Computed values

zinc-blende GaAs, point defect V_Ga, charge -1, spin 1, about C3v symmetry, nucleus: As with 4 Ga at 2.45 to 2.48 Å, 4.13 Å from the atom with the most spin, mean of 6 alike
functional: DD-PBE0 on HSE06 geometries
remark: probably depends on the cell's size; the isotropic part lacks core polarization
A_iso(⁷⁵As): 6.21 MHz
⁷⁵As dipolar hyperfine coupling A_dip (A∥ = A_iso + 2A_dip): 8.44 MHz